Relaxed structures from a DFT study of La on Hf's site next to interstitial H in HfSiO4 (I41/amd)

They can include metastable forms, forms that only their symmetry keeps from distorting, and reference structures, such as a clean host or a free molecule. Many lattices were held, and may come from another functional. Learned potentials proposed many of the starting structures, and made any amorphous part.

A supercell with the defect (1 H, 15 Hf, 1 La, 64 O and 16 Si atoms), relaxed in r2SCAN:
97
Lattice="-6.5812 -6.5812 -5.9708 -6.5812 6.5812 5.9708 -6.5812 6.5812 -5.9708" pbc="T T T"
O -13.185 0.432 -10.782
Si -13.247 1.648 -9.711
O -14.484 1.674 -8.659
O -12.147 1.638 -8.542
La -9.859 1.646 -8.249
O -9.806 -0.61 -7.834
O -16.465 3.713 -7.799
O -9.926 3.887 -7.807
O -9.919 -2.965 -7.732
O -13.133 3.719 -7.122
Si -9.853 -1.736 -6.701
Hf -13.299 1.66 -6.728
Si -16.454 4.914 -6.703
Si -9.87 5.033 -6.694
O -8.571 1.696 -6.149
O -11.123 1.285 -6.028
H -11.232 0.299 -5.928
O -15.224 4.864 -5.652
O -8.66 -1.704 -5.609
O -11.087 -1.489 -5.648
O -17.675 4.887 -5.643
O -11.084 4.982 -5.618
O -8.656 4.951 -5.621
Hf -6.577 -1.646 -5.223
Hf -13.16 4.937 -5.22
Hf -6.576 4.934 -5.222
Si -9.745 1.62 -5.093
O -6.584 -3.723 -4.814
O -13.253 0.414 -4.805
O -6.567 0.424 -4.799
O -13.142 2.84 -4.835
O -6.525 2.871 -4.797
O -13.153 7.008 -4.829
O -16.443 6.932 -4.342
O -9.857 7.015 -4.153
O -9.746 0.405 -4.052
O -9.925 2.875 -4.128
Si -13.071 8.221 -3.76
Hf -9.859 -1.669 -3.69
Si -13.169 1.636 -3.74
Si -6.566 1.649 -3.736
Hf -16.45 4.92 -3.745
Hf -9.87 4.96 -3.719
O -7.792 -1.677 -3.298
O -5.37 -1.63 -3.327
O -14.367 4.896 -3.332
O -11.947 4.947 -3.31
O -7.793 4.931 -3.308
O -5.362 4.957 -3.313
O -11.94 1.609 -2.688
O -14.372 1.673 -2.655
O -7.788 1.683 -2.671
O -11.857 8.209 -2.698
O -5.364 1.629 -2.648
O -14.194 8.241 -2.628
Si -6.57 -1.65 -2.237
Hf -9.869 1.643 -2.212
Hf -3.287 1.64 -2.244
Si -13.166 4.933 -2.238
Si -6.575 4.946 -2.237
Hf -9.895 8.222 -2.24
O -9.87 -0.444 -1.791
O -3.26 -0.341 -1.792
O -9.878 3.727 -1.818
O -9.866 6.153 -1.829
O -6.586 -0.435 -1.166
O -13.154 3.718 -1.164
O -6.555 3.736 -1.156
O -13.183 6.145 -1.157
O -6.602 6.162 -1.154
O -13.146 10.305 -1.156
Hf -13.171 1.643 -0.759
Hf -6.565 1.644 -0.77
Hf -13.134 8.228 -0.75
Si -9.88 4.943 -0.747
O -11.096 1.642 -0.388
O -8.641 1.655 -0.386
O -4.511 1.617 -0.322
O -2.064 1.652 -0.315
O -11.098 8.216 -0.328
O -8.7 8.239 -0.329
O -11.1 4.983 0.315
O -8.657 4.971 0.317
Si -9.87 1.645 0.671
Si -3.291 1.645 0.74
Hf -6.619 4.919 0.751
Si -9.905 8.224 0.76
O -6.535 2.857 1.139
O -9.88 2.936 1.633
O -3.33 2.879 1.792
O -9.874 7.007 1.819
O -9.886 9.436 1.828
Hf -9.881 4.946 2.234
O -5.371 4.943 2.647
O -7.799 4.908 2.652
Si -6.582 4.931 3.731
O -6.592 6.149 4.803

A supercell with the defect (1 H, 15 Hf, 1 La, 64 O and 16 Si atoms), relaxed in HSE06:
97
Lattice="-6.5812 -6.5812 -5.9708 -6.5812 6.5812 5.9708 -6.5812 6.5812 -5.9708" pbc="T T T"
O -13.183 0.436 -10.782
Si -13.248 1.649 -9.709
O -14.484 1.671 -8.656
O -12.15 1.643 -8.538
La -9.859 1.645 -8.25
O -9.814 -0.612 -7.837
O -16.463 3.715 -7.8
O -9.919 3.888 -7.811
O -9.913 -2.964 -7.734
O -13.14 3.722 -7.12
Si -9.854 -1.737 -6.702
Hf -13.305 1.66 -6.729
Si -16.454 4.914 -6.703
Si -9.87 5.032 -6.695
O -8.574 1.688 -6.154
O -11.116 1.286 -6.029
H -11.23 0.307 -5.925
O -8.662 -1.7 -5.609
O -11.085 -1.495 -5.648
O -17.673 4.888 -5.641
O -15.227 4.869 -5.65
O -11.082 4.974 -5.618
O -8.658 4.953 -5.62
Hf -6.577 -1.645 -5.224
Hf -13.16 4.939 -5.22
Hf -6.576 4.935 -5.222
Si -9.74 1.617 -5.091
O -6.587 -3.724 -4.815
O -13.246 0.417 -4.808
O -6.566 0.427 -4.801
O -13.147 2.837 -4.838
O -6.532 2.869 -4.8
O -13.149 7.012 -4.831
O -16.445 6.937 -4.337
O -9.861 7.015 -4.152
O -9.914 2.87 -4.124
O -9.751 0.405 -4.048
Si -13.071 8.223 -3.76
Hf -9.858 -1.671 -3.689
Si -13.168 1.637 -3.74
Si -6.567 1.649 -3.736
Hf -16.45 4.92 -3.746
Hf -9.87 4.959 -3.719
O -7.79 -1.672 -3.301
O -5.372 -1.634 -3.328
O -14.365 4.903 -3.334
O -11.95 4.945 -3.313
O -7.791 4.934 -3.31
O -5.366 4.955 -3.316
O -11.943 1.615 -2.685
O -14.369 1.67 -2.653
O -7.784 1.679 -2.668
O -11.858 8.214 -2.698
O -5.367 1.633 -2.647
O -14.192 8.24 -2.626
Si -6.57 -1.649 -2.237
Hf -9.869 1.642 -2.211
Hf -3.287 1.64 -2.243
Si -13.166 4.934 -2.239
Si -6.576 4.947 -2.237
Hf -9.897 8.22 -2.242
O -9.872 -0.448 -1.793
O -3.265 -0.343 -1.793
O -9.876 3.729 -1.821
O -9.869 6.149 -1.831
O -6.583 -0.437 -1.164
O -13.157 3.721 -1.162
O -6.558 3.739 -1.154
O -13.179 6.143 -1.155
O -6.601 6.161 -1.153
O -13.148 10.309 -1.154
Hf -13.171 1.644 -0.758
Hf -6.565 1.645 -0.77
Hf -13.134 8.23 -0.75
Si -9.88 4.941 -0.747
O -11.093 1.643 -0.39
O -8.644 1.653 -0.388
O -4.509 1.622 -0.323
O -2.066 1.649 -0.317
O -11.097 8.218 -0.33
O -8.703 8.235 -0.331
O -11.097 4.978 0.318
O -8.659 4.969 0.318
Si -9.87 1.645 0.672
Si -3.291 1.644 0.74
Hf -6.619 4.92 0.751
Si -9.906 8.224 0.76
O -6.539 2.855 1.137
O -9.877 2.932 1.638
O -3.325 2.875 1.794
O -9.876 7.009 1.82
O -9.885 9.434 1.828
Hf -9.881 4.945 2.233
O -7.796 4.914 2.649
O -5.373 4.94 2.645
Si -6.582 4.932 3.731
O -6.59 6.148 4.805

A supercell with the defect (1 H, 15 Hf, 1 La, 64 O and 16 Si atoms), relaxed in PBEsol:
97
Lattice="-6.5812 -6.5812 -5.9708 -6.5812 6.5812 5.9708 -6.5812 6.5812 -5.9708" pbc="T T T"
O -13.185 0.431 -10.79
Si -13.244 1.649 -9.708
O -14.483 1.684 -8.649
O -12.139 1.629 -8.53
La -9.862 1.644 -8.248
O -9.775 -0.602 -7.85
O -16.47 3.714 -7.809
O -9.938 3.877 -7.815
O -9.94 -2.962 -7.739
O -13.123 3.715 -7.111
Si -9.85 -1.727 -6.706
Hf -13.289 1.655 -6.721
Si -16.454 4.916 -6.703
Si -9.87 5.03 -6.696
O -8.574 1.708 -6.163
O -11.127 1.248 -6.037
H -11.219 0.231 -5.915
O -11.092 -1.433 -5.654
O -8.662 -1.712 -5.597
O -17.677 4.891 -5.633
O -15.22 4.859 -5.645
O -8.653 4.944 -5.614
O -11.086 4.989 -5.609
Hf -6.578 -1.645 -5.223
Hf -13.159 4.937 -5.22
Hf -6.575 4.935 -5.223
Si -9.754 1.618 -5.101
O -6.575 -3.72 -4.822
O -13.266 0.411 -4.81
O -6.577 0.423 -4.81
O -13.129 2.841 -4.844
O -6.523 2.874 -4.808
O -13.161 7.007 -4.838
O -16.438 6.929 -4.331
O -9.939 2.876 -4.123
O -9.851 7.015 -4.142
O -9.735 0.405 -4.041
Si -13.074 8.223 -3.76
Hf -9.858 -1.663 -3.688
Si -13.169 1.637 -3.738
Si -6.569 1.649 -3.738
Hf -16.448 4.921 -3.746
Hf -9.87 4.96 -3.721
O -7.794 -1.683 -3.306
O -5.369 -1.624 -3.338
O -14.367 4.886 -3.345
O -7.795 4.923 -3.32
O -11.945 4.954 -3.319
O -5.359 4.966 -3.321
O -11.939 1.604 -2.675
O -7.791 1.691 -2.66
O -11.861 8.201 -2.684
O -5.363 1.622 -2.641
O -14.375 1.683 -2.643
O -14.205 8.256 -2.621
Si -6.569 -1.652 -2.236
Hf -9.869 1.645 -2.214
Hf -3.288 1.64 -2.244
Si -13.167 4.934 -2.239
Si -6.576 4.946 -2.238
Hf -9.894 8.223 -2.238
O -9.868 -0.44 -1.799
O -3.251 -0.345 -1.807
O -9.881 3.726 -1.83
O -9.862 6.156 -1.838
O -6.591 -0.434 -1.156
O -13.152 3.717 -1.153
O -6.546 3.734 -1.146
O -13.192 6.149 -1.149
O -6.619 6.163 -1.145
O -13.138 10.305 -1.147
Hf -13.169 1.644 -0.757
Hf -6.566 1.643 -0.77
Hf -13.137 8.23 -0.751
Si -9.882 4.942 -0.748
O -11.098 1.64 -0.394
O -8.638 1.661 -0.391
O -4.513 1.607 -0.333
O -2.063 1.659 -0.325
O -11.1 8.214 -0.337
O -8.696 8.245 -0.339
O -11.104 4.986 0.324
O -8.657 4.964 0.327
Si -9.869 1.646 0.675
Si -3.292 1.646 0.74
Hf -6.624 4.921 0.749
Si -9.904 8.225 0.76
O -6.527 2.861 1.128
O -9.883 2.939 1.647
O -3.344 2.886 1.797
O -9.869 7.004 1.827
O -9.889 9.438 1.838
Hf -9.882 4.945 2.235
O -7.802 4.903 2.644
O -5.369 4.948 2.631
Si -6.581 4.932 3.729
O -6.596 6.152 4.811

A supercell with the defect (1 H, 15 Hf, 1 La, 64 O and 16 Si atoms), relaxed in RPBE:
97
Lattice="-6.5812 -6.5812 -5.9708 -6.5812 6.5812 5.9708 -6.5812 6.5812 -5.9708" pbc="T T T"
O -13.195 0.428 -10.782
Si -13.241 1.649 -9.709
O -14.483 1.704 -8.659
O -12.131 1.611 -8.54
La -9.863 1.643 -8.249
O -9.753 -0.597 -7.836
O -16.485 3.711 -7.801
O -9.966 3.867 -7.802
O -9.96 -2.964 -7.732
O -13.103 3.712 -7.122
Si -9.851 -1.731 -6.704
Hf -13.289 1.658 -6.724
Si -16.454 4.916 -6.704
Si -9.87 5.025 -6.695
O -8.576 1.731 -6.161
O -11.13 1.254 -6.033
H -11.213 0.251 -5.923
O -11.093 -1.442 -5.66
O -15.215 4.844 -5.657
O -8.658 -1.727 -5.605
O -17.679 4.901 -5.641
O -8.649 4.925 -5.625
O -11.088 5.006 -5.616
Hf -6.578 -1.645 -5.223
Hf -13.158 4.937 -5.22
Hf -6.575 4.936 -5.222
Si -9.752 1.624 -5.101
O -6.557 -3.716 -4.811
O -13.281 0.408 -4.799
O -6.592 0.42 -4.802
O -13.114 2.843 -4.836
O -6.508 2.878 -4.797
O -13.181 7.003 -4.826
O -16.424 6.927 -4.337
O -9.833 7.012 -4.151
O -9.718 0.403 -4.056
O -9.959 2.882 -4.135
Si -13.077 8.223 -3.76
Hf -9.859 -1.665 -3.69
Si -13.168 1.637 -3.739
Si -6.569 1.65 -3.738
Hf -16.447 4.921 -3.744
Hf -9.869 4.96 -3.72
O -7.798 -1.696 -3.295
O -5.367 -1.608 -3.33
O -14.369 4.87 -3.337
O -7.797 4.912 -3.31
O -11.941 4.966 -3.307
O -5.353 4.983 -3.309
O -11.935 1.59 -2.686
O -5.36 1.607 -2.651
O -14.377 1.698 -2.653
O -7.795 1.707 -2.671
O -11.862 8.178 -2.694
O -14.213 8.281 -2.633
Si -6.568 -1.651 -2.236
Hf -9.869 1.645 -2.214
Hf -3.287 1.638 -2.245
Si -13.167 4.934 -2.239
Si -6.575 4.947 -2.238
Hf -9.895 8.223 -2.239
O -9.858 -0.436 -1.79
O -3.228 -0.348 -1.799
O -9.891 3.722 -1.821
O -9.846 6.159 -1.827
O -6.605 -0.431 -1.166
O -13.139 3.715 -1.163
O -6.534 3.73 -1.157
O -13.21 6.153 -1.16
O -6.63 6.166 -1.154
O -13.123 10.303 -1.156
Hf -13.169 1.644 -0.757
Hf -6.566 1.643 -0.771
Hf -13.14 8.231 -0.754
Si -9.88 4.942 -0.747
O -11.101 1.628 -0.384
O -8.635 1.673 -0.381
O -4.516 1.587 -0.324
O -2.059 1.673 -0.315
O -11.104 8.201 -0.328
O -8.694 8.259 -0.329
O -11.107 4.999 0.313
O -8.653 4.95 0.318
Si -9.869 1.645 0.676
Si -3.292 1.645 0.74
Hf -6.622 4.92 0.75
Si -9.905 8.224 0.76
O -6.512 2.863 1.136
O -9.899 2.938 1.642
O -3.362 2.887 1.787
O -9.858 7 1.818
O -9.9 9.44 1.83
Hf -9.882 4.942 2.237
O -5.366 4.962 2.641
O -7.806 4.884 2.655
Si -6.581 4.932 3.729
O -6.607 6.156 4.801
